{"formula": "Pd₆Au₂B", "sg": "#225", "xc": "DFT (r2SCAN)", "mean Pd Bader volume [Å³]": 15.2, "mean Au Bader volume [Å³]": 18.2, "mean B Bader volume [Å³]": 5.4}
{"formula": "Sr₃AlSb₃", "sg": "#62", "xc": "r²SCAN+rVV10 shifted to the HSE06 gap", "a-axis refractive index at 589 nm": 3.77, "refractive index n along [010] at λ = 589 nm": 3.96, "index of refraction for c-polarized light (589 nm)": 4.22}
{"formula": "Tl₂SrCuCl₅", "sg": "#36", "xc": "r²SCAN+rVV10", "size of the Cu NMR quadrupolar coupling C_Q [MHz]": 12.6, "max. NQR freq. (Cu) [MHz]": 6.62}
{"formula": "EuIr4B4", "sg": "P42/n", "xc": "DFT (r2SCAN)", "size of the B NMR quadrupolar coupling C_Q [MHz]": 1.37, "max. NQR freq. (B) [MHz]": 0.733}
{"formula": "Ba₂Au₄Zn₃Sn", "sg": "#115", "xc": "DFT (r2SCAN)", "electric field gradient (EFG) V_zz at barium nuclei [×10²¹ V/m²]": -1.68, "EFG asymmetry parameter η at the Ba site": 0.04, "size of the Ba NMR quadrupolar coupling C_Q [MHz]": 9.61, "max. NQR freq. (Ba) [MHz]": 4.81, "electric field gradient (EFG) V_zz at tin nuclei [×10²¹ V/m²]": -6.67, "EFG asymmetry parameter η at the Sn site": 0.00}
{"formula": "Cr₂TaSe₆", "sg": "#12", "xc": "r²SCAN+rVV10", "mean Bader effective charge Q_B of Cr [e]": 1.21, "mean Bader effective charge Q_B of Ta [e]": 1.88, "mean Bader effective charge Q_B of Se [e]": -0.72}
{"formula": "HfTiNbAu", "sg": "#99", "xc": "DFT (r2SCAN)", "ρλ product along the least favorable axis [×10⁻¹⁶ Ω m²]": 12.2}
{"formula": "MgFe2RuC", "sg": "P4/mmm", "xc": "DFT (r2SCAN)", "orbital-resolved DOS at E_F for Fe 3d (eV⁻¹ per Fe atom)": 0.49, "orbital-resolved DOS at E_F for Ru 4d (eV⁻¹ per Ru atom)": 0.37, "orbital-resolved DOS at E_F for C 2p (eV⁻¹ per C atom)": 0.075}
{"formula": "C₂₀H₂₈Na₂O₂₆Zn", "sg": "#12", "xc": "r²SCAN with spin–orbit coupling", "r2SCAN+SOC band gap [eV]": 2.87}
{"formula": "ZrMnCu₄", "sg": "#216", "xc": "DFT (r2SCAN)", "remark": "metallic, and in good metals electrons carry most of the heat", "ratio of bulk modulus to shear modulus": 2.10, "longitudinal sound velocity v_L [km s⁻¹]": 5.32, "transverse elastic wave velocity v_t [km s⁻¹]": 2.87, "v_m [km s⁻¹]": 3.21, "characteristic Debye temperature Θ [K]": 397, "minimum lattice thermal conductivity [W m-1 K-1]": 1.1}
{"formula": "VNi₂", "sg": "#63", "xc": "DFT (r2SCAN)", "ΔH_f [eV atom⁻¹]": -0.18}
{"formula": "Sc₃Rh₂Al", "sg": "#123", "xc": "DFT (r2SCAN)", "elastic stiffness constant C11 [GPa]": 168, "elastic stiffness constant C12 [GPa]": 106, "elastic stiffness constant C13 [GPa]": 91.3, "elastic stiffness constant C33 [GPa]": 143, "elastic stiffness constant C44 [GPa]": 62.7, "elastic stiffness constant C66 [GPa]": 70.5}
{"formula": "Sn₅Sb₄Se", "sg": "#139", "xc": "r²SCAN+rVV10", "volume [Å³ per atom]": 28.0}
{"formula": "SrFeCr₂O₈", "sg": "#12", "xc": "r²SCAN+U", "CBM effective mass [m₀]": 4.10}
{"formula": "Sr₃In₂As₄", "sg": "#12", "xc": "r²SCAN+rVV10", "volume [Å³ per atom]": 29.7}
{"formula": "Rb3AsBr6", "sg": "P21/c", "xc": "r²SCAN+rVV10", "volume [Å³ per atom]": 36.1}